Simulation summary

Task: estimate the MACE-MPA-0 (machine-learned potential) result for Ta₄WC₅ (I4/mmm).
Answer: C44 161.7 GPa, ν (Hill average) 0.284, polycrystalline longitudinal elastic wave velocity v_l 6.699 km s⁻¹, S-wave velocity of the polycrystalline material 3.682 km s⁻¹ and elastic-constant Debye temperature T_D 548.8 K

Task: estimate the PET-OMat-S (machine-learned potential) result for FeIrPt₆ (I4/mmm).
Answer: C44 91.10 GPa, ν (Hill average) 0.292, polycrystalline longitudinal elastic wave velocity v_l 3.772 km s⁻¹, S-wave velocity of the polycrystalline material 2.045 km s⁻¹ and elastic-constant Debye temperature T_D 275.0 K

Q: What does SevenNet-l3i5 (machine-learned potential) give for Cs2PdH4 (P42/mnm)?
A: The C44 is 2.10 GPa, the ν (Hill average) is 0.339, the polycrystalline longitudinal elastic wave velocity v_l is 1.981 km s⁻¹, the S-wave velocity of the polycrystalline material is 0.978 km s⁻¹ and the elastic-constant Debye temperature T_D is 110.2 K.

Task: estimate the MACE-MPA-0 (machine-learned potential) result for Th₂NBiO (I4̄m2).
Answer: C44 31.43 GPa, ν (Hill average) 0.288, polycrystalline longitudinal elastic wave velocity v_l 3.740 km s⁻¹, S-wave velocity of the polycrystalline material 2.040 km s⁻¹ and elastic-constant Debye temperature T_D 243.5 K

Task: estimate the PET-OMat-S (machine-learned potential) result for CaAl₂Te₄ (P4/nbm).
Answer: C44 15.91 GPa, ν (Hill average) 0.294, polycrystalline longitudinal elastic wave velocity v_l 3.035 km s⁻¹, S-wave velocity of the polycrystalline material 1.640 km s⁻¹ and elastic-constant Debye temperature T_D 171.1 K

Task: estimate the PET-OMat-S (machine-learned potential) result for K3TiCl6 (R-3).
Answer: C44 6.79 GPa, ν (Hill average) 0.316, polycrystalline longitudinal elastic wave velocity v_l 3.454 km s⁻¹, S-wave velocity of the polycrystalline material 1.791 km s⁻¹ and elastic-constant Debye temperature T_D 190.6 K

Q: What does PET-OMAD-S (machine-learned potential) give for ordered Cs₀.₅Rb₀.₅ZnP (P3̄m1)?
A: The C44 is 17.82 GPa, the ν (Hill average) is 0.209, the polycrystalline longitudinal elastic wave velocity v_l is 4.152 km s⁻¹, the S-wave velocity of the polycrystalline material is 2.517 km s⁻¹ and the elastic-constant Debye temperature T_D is 278.2 K.

Task: estimate the PET-OMAD-S (machine-learned potential) result for MgAg2SiTe4 (I-42m).
Answer: C44 19.00 GPa, ν (Hill average) 0.337, polycrystalline longitudinal elastic wave velocity v_l 3.507 km s⁻¹, S-wave velocity of the polycrystalline material 1.739 km s⁻¹ and elastic-constant Debye temperature T_D 185.8 K

Task: estimate the PET-OMAD-S (machine-learned potential) result for MgTaIr2 (P4/mmm).
Answer: C44 111.4 GPa, ν (Hill average) 0.287, polycrystalline longitudinal elastic wave velocity v_l 4.241 km s⁻¹, S-wave velocity of the polycrystalline material 2.316 km s⁻¹ and elastic-constant Debye temperature T_D 309.2 K